Compound, Symmetry, Functional, Result
orthorhombic CaLaGaGe, "Amm2, no. 38", DFT-r2SCAN, interband part of Im ε(ω) at a photon energy of 0.5 eV 19; interband part of Im ε(ω) at a photon energy of 0.75 eV 18; interband part of Im ε(ω) at a photon energy of 1 eV 17; interband part of Im ε(ω) at a photon energy of 1.25 eV 18; interband part of Im ε(ω) at a photon energy of 1.5 eV 16; interband part of Im ε(ω) at a photon energy of 2 eV 14
orthorhombic MgZrZnAl, "Pmmm, no. 47", DFT-r2SCAN, interband part of Im ε(ω) at a photon energy of 3 eV 13; interband part of Im ε(ω) at a photon energy of 5 eV 11
orthorhombic MgAgSb, "Pnma, no. 62", DFT-r2SCAN, interband part of Im ε(ω) at a photon energy of 3 eV 22; interband part of Im ε(ω) at a photon energy of 5 eV 7.1
tetragonal Ba2CoRhO6, "I4/mmm, no. 139", r²SCAN+U, interband part of Im ε(ω) at a photon energy of 3 eV 4.2; interband part of Im ε(ω) at a photon energy of 5 eV 4.7
tetragonal Pt12CuIn3, "P4/mmm, no. 123", DFT-r2SCAN, interband part of Im ε(ω) at a photon energy of 0.5 eV 102; interband part of Im ε(ω) at a photon energy of 0.75 eV 53; interband part of Im ε(ω) at a photon energy of 1 eV 39; interband part of Im ε(ω) at a photon energy of 1.25 eV 32; interband part of Im ε(ω) at a photon energy of 1.5 eV 30; interband part of Im ε(ω) at a photon energy of 2 eV 30
orthorhombic Ti3AuO, "Cmcm, no. 63", DFT-r2SCAN, interband part of Im ε(ω) at a photon energy of 3 eV 13; interband part of Im ε(ω) at a photon energy of 5 eV 5.6
trigonal Sc3ZrGe2C2, "P3m1, no. 156", DFT-r2SCAN, interband part of Im ε(ω) at a photon energy of 0.5 eV 13; interband part of Im ε(ω) at a photon energy of 0.75 eV 16; interband part of Im ε(ω) at a photon energy of 1 eV 14; interband part of Im ε(ω) at a photon energy of 1.25 eV 19; interband part of Im ε(ω) at a photon energy of 1.5 eV 23; interband part of Im ε(ω) at a photon energy of 2 eV 20
monoclinic La8RuPd2C, "P2/m, no. 10", DFT-r2SCAN, interband part of Im ε(ω) at a photon energy of 3 eV 11; interband part of Im ε(ω) at a photon energy of 5 eV 5.4
orthorhombic ScNb3C4, "Cmmm, no. 65", DFT-r2SCAN, interband part of Im ε(ω) at a photon energy of 3 eV 12; interband part of Im ε(ω) at a photon energy of 5 eV 12
monoclinic La2MgNi2Al3, "Cm, no. 8", DFT-r2SCAN, interband part of Im ε(ω) at a photon energy of 0.5 eV 62; interband part of Im ε(ω) at a photon energy of 0.75 eV 37; interband part of Im ε(ω) at a photon energy of 1 eV 36; interband part of Im ε(ω) at a photon energy of 1.25 eV 27; interband part of Im ε(ω) at a photon energy of 1.5 eV 25; interband part of Im ε(ω) at a photon energy of 2 eV 20
tetragonal PuPd2Si2, "I4/mmm, no. 139", DFT-r2SCAN, interband part of Im ε(ω) at a photon energy of 3 eV 7.9; interband part of Im ε(ω) at a photon energy of 5 eV 8.0
trigonal NiCu, "P-3m1, no. 164", DFT-r2SCAN, interband part of Im ε(ω) at a photon energy of 0.5 eV 107; interband part of Im ε(ω) at a photon energy of 0.75 eV 64; interband part of Im ε(ω) at a photon energy of 1 eV 38; interband part of Im ε(ω) at a photon energy of 1.25 eV 31; interband part of Im ε(ω) at a photon energy of 1.5 eV 24; interband part of Im ε(ω) at a photon energy of 2 eV 20
monoclinic Sc4Ga5Si2, "P2/m, no. 10", DFT-r2SCAN, interband part of Im ε(ω) at a photon energy of 3 eV 15; interband part of Im ε(ω) at a photon energy of 5 eV 10
Zr4Rh3Ir, I4/mmm, DFT-r2SCAN, interband part of Im ε(ω) at a photon energy of 3 eV 12; interband part of Im ε(ω) at a photon energy of 5 eV 12
La2Pd5Cu2, P4/mmm, DFT-r2SCAN, interband part of Im ε(ω) at a photon energy of 3 eV 15; interband part of Im ε(ω) at a photon energy of 5 eV 8.8
tetragonal RuRhPdPt, "P4mm, no. 99", DFT-r2SCAN, interband part of Im ε(ω) at a photon energy of 3 eV 16; interband part of Im ε(ω) at a photon energy of 5 eV 4.3
Mg3TiPd2, Fd-3m, DFT-r2SCAN, interband part of Im ε(ω) at a photon energy of 3 eV 11; interband part of Im ε(ω) at a photon energy of 5 eV 6.0
CuAgZn4, P4/mmm, DFT-r2SCAN, interband part of Im ε(ω) at a photon energy of 3 eV 14; interband part of Im ε(ω) at a photon energy of 5 eV 3.2
tetragonal ordered ScIn0.5Al0.5, "I4/mmm, no. 139", DFT-r2SCAN, interband part of Im ε(ω) at a photon energy of 3 eV 15; interband part of Im ε(ω) at a photon energy of 5 eV 11
Cr5N6, P63/mcm, DFT-r2SCAN, interband part of Im ε(ω) at a photon energy of 0.5 eV 4.2; interband part of Im ε(ω) at a photon energy of 0.75 eV 13; interband part of Im ε(ω) at a photon energy of 1 eV 12; interband part of Im ε(ω) at a photon energy of 1.25 eV 18; interband part of Im ε(ω) at a photon energy of 1.5 eV 21; interband part of Im ε(ω) at a photon energy of 2 eV 20
tetragonal Sr2CaZn3Sn4, "P-4m2, no. 115", DFT-r2SCAN, interband part of Im ε(ω) at a photon energy of 0.5 eV 30; interband part of Im ε(ω) at a photon energy of 0.75 eV 16; interband part of Im ε(ω) at a photon energy of 1 eV 17; interband part of Im ε(ω) at a photon energy of 1.25 eV 18; interband part of Im ε(ω) at a photon energy of 1.5 eV 24; interband part of Im ε(ω) at a photon energy of 2 eV 21
orthorhombic Y3Rh2Ge3, "Cmcm, no. 63", DFT-r2SCAN, interband part of Im ε(ω) at a photon energy of 0.5 eV 41; interband part of Im ε(ω) at a photon energy of 0.75 eV 32; interband part of Im ε(ω) at a photon energy of 1 eV 24; interband part of Im ε(ω) at a photon energy of 1.25 eV 23; interband part of Im ε(ω) at a photon energy of 1.5 eV 20; interband part of Im ε(ω) at a photon energy of 2 eV 14
tetragonal Pd5Zn2Al, "I4/mmm, no. 139", DFT-r2SCAN, interband part of Im ε(ω) at a photon energy of 0.5 eV 42; interband part of Im ε(ω) at a photon energy of 0.75 eV 39; interband part of Im ε(ω) at a photon energy of 1 eV 30; interband part of Im ε(ω) at a photon energy of 1.25 eV 27; interband part of Im ε(ω) at a photon energy of 1.5 eV 27; interband part of Im ε(ω) at a photon energy of 2 eV 21
Ca3La3Si4, Amm2, DFT-r2SCAN, interband part of Im ε(ω) at a photon energy of 0.5 eV 15; interband part of Im ε(ω) at a photon energy of 0.75 eV 10; interband part of Im ε(ω) at a photon energy of 1 eV 12; interband part of Im ε(ω) at a photon energy of 1.25 eV 15; interband part of Im ε(ω) at a photon energy of 1.5 eV 20; interband part of Im ε(ω) at a photon energy of 2 eV 19
monoclinic Hf2RhGe, "P21/m, no. 11", DFT-r2SCAN, interband part of Im ε(ω) at a photon energy of 0.5 eV 66; interband part of Im ε(ω) at a photon energy of 0.75 eV 41; interband part of Im ε(ω) at a photon energy of 1 eV 32; interband part of Im ε(ω) at a photon energy of 1.25 eV 26; interband part of Im ε(ω) at a photon energy of 1.5 eV 19; interband part of Im ε(ω) at a photon energy of 2 eV 18
hexagonal AgBi, "P63/mmc, no. 194", r²SCAN+rVV10, interband part of Im ε(ω) at a photon energy of 0.5 eV 67; interband part of Im ε(ω) at a photon energy of 0.75 eV 43; interband part of Im ε(ω) at a photon energy of 1 eV 30; interband part of Im ε(ω) at a photon energy of 1.25 eV 18; interband part of Im ε(ω) at a photon energy of 1.5 eV 13; interband part of Im ε(ω) at a photon energy of 2 eV 9.1
hexagonal Zr9Mo4Ru, "P63/mmc, no. 194", DFT-r2SCAN, interband part of Im ε(ω) at a photon energy of 3 eV 19; interband part of Im ε(ω) at a photon energy of 5 eV 10
orthorhombic Ba2CaPd2, "Immm, no. 71", DFT-r2SCAN, interband part of Im ε(ω) at a photon energy of 3 eV 8.7; interband part of Im ε(ω) at a photon energy of 5 eV 2.7
Lu4B3C4, P-1, DFT-r2SCAN, interband part of Im ε(ω) at a photon energy of 3 eV 8.5; interband part of Im ε(ω) at a photon energy of 5 eV 6.0
orthorhombic AgBiGeTe3, "Imm2, no. 44", r²SCAN+rVV10, interband part of Im ε(ω) at a photon energy of 0.5 eV 30; interband part of Im ε(ω) at a photon energy of 0.75 eV 34; interband part of Im ε(ω) at a photon energy of 1 eV 29; interband part of Im ε(ω) at a photon energy of 1.25 eV 61; interband part of Im ε(ω) at a photon energy of 1.5 eV 82; interband part of Im ε(ω) at a photon energy of 2 eV 51
YScCTe, P63mc, DFT-r2SCAN, interband part of Im ε(ω) at a photon energy of 0.5 eV 3.9; interband part of Im ε(ω) at a photon energy of 0.75 eV 0.56; interband part of Im ε(ω) at a photon energy of 1 eV 4.5; interband part of Im ε(ω) at a photon energy of 1.25 eV 8.5; interband part of Im ε(ω) at a photon energy of 1.5 eV 11; interband part of Im ε(ω) at a photon energy of 2 eV 11
trigonal PtCu2Zn6, "P-3m1, no. 164", DFT-r2SCAN, interband part of Im ε(ω) at a photon energy of 0.5 eV 42; interband part of Im ε(ω) at a photon energy of 0.75 eV 39; interband part of Im ε(ω) at a photon energy of 1 eV 43; interband part of Im ε(ω) at a photon energy of 1.25 eV 34; interband part of Im ε(ω) at a photon energy of 1.5 eV 25; interband part of Im ε(ω) at a photon energy of 2 eV 15